We ran rev-vdW-DF2 on Al(CH3)3 on Br/Mo(110) at an Br precoverage of 5.3 atoms/nm² (1.12 nm² cell) (remark: the layer rearranges into a higher form than its reference, and a lower one may exist; an adsorbed state may be short-lived) and found that its shortest bond from adsorbate Al to surface Mo is 2.70 Å, its shortest bond from adsorbate C to surface Mo is 2.42 Å and its longest Al-C bond length within the adsorbate is 2.07 Å.